Calculated properties

RPBE on rescaled r2SCAN geometries run on orthorhombic molybdenum mononitride (MoN) [Pnma], P_i defect, another low site, P takes a site of N and pushes that atom out, P next to 6 Mo and 7 N, host N displaced off the lattice sites, 0.07 Å from the nearest ideal N site (remark: not checked against measurements; the small cell strains the interstitial, raising its energy) finished: energy relative to the most stable r2SCAN site (P with 6 Mo and 7 N neighbors, host N displaced off the lattice sites) excluding zero-point energy = 0.22 eV